Computed values

Calculations on Ni6InSn5 intermetallic in R32, No. 155 with PBEsol yield a transverse speed of sound in a polycrystal of 2.355 km/s and an elastic Debye temperature of 306.9 K.
With MACE-MPA-0 (machine-learned potential), we obtain for hafnium indium nitride (Hf3InN4) in Pm-3m, No. 221 a transverse speed of sound in a polycrystal of 2.915 km/s and an elastic Debye temperature of 425.5 K.
Calculations on SnGeSi2O8 in Immm, No. 71 with r2SCAN yield a transverse speed of sound in a polycrystal of 5.227 km/s and an elastic Debye temperature of 824.4 K.
With HSE06, we obtain for VWIrPt in Pmmm a transverse speed of sound in a polycrystal of 3.225 km/s and an elastic Debye temperature of 439.9 K.
Calculations on AgHg2InSeS3 in Cm with PBEsol yield a transverse speed of sound in a polycrystal of 1.525 km/s and an elastic Debye temperature of 174.1 K.
With PBEsol, we obtain for LuScSi2O7 in C2, No. 5 a transverse speed of sound in a polycrystal of 3.727 km/s and an elastic Debye temperature of 542.3 K.
With SevenNet-l3i5 (machine-learned potential), we obtain for Mg3TaNb2Pt6 in Cmmm a transverse speed of sound in a polycrystal of 1.789 km/s and an elastic Debye temperature of 234.6 K.
Calculations on SrCaNCl in R-3m with PBEsol yield a transverse speed of sound in a polycrystal of 3.144 km/s and an elastic Debye temperature of 380.4 K.